Computed values

compound	space group	case	method	calculated bandgap [eV]
GaAl2P3(010) slab	Imm2	17.4-Å-thick slab	HSE06@PBE	1.84